Computed values

PBEsol+DMFT run on NiSe₂ (P3̄m1), biaxially strained by +2.4% in the (0001) plane finished: maximum long-time d-shell magnetic moment in the paramagnetic phase = 0.095 μB, maximum short-time (τ = 0) d-shell moment = 1.082 μB, quasiparticle mass enhancement 1/Z = 1.167
PBEsol run on CaPdP (P63/mmc) finished: bulk modulus K = 89 GPa
r²SCAN-L run on Au₄Pd₂Sr (I4/mmm) finished: D(E) averaged from about 0.2 eV below to about 0.2 eV above EF = 0.344 states/eV per atom
SevenNet-0+D3(BJ) (machine-learned potential) run on Pb₂Sb₂O₄IBr (Pm) (remark: doubtful: it relaxed to a cell whose proportions differ from the given one's by over 8%) finished: highest Γ-point phonon frequency of the simulation cell = 524.3 cm⁻¹, ΔH_mix relative to PbSbO₂I (P21/m) and PbSbO₂Br (P21/m) = 3.549 meV/atom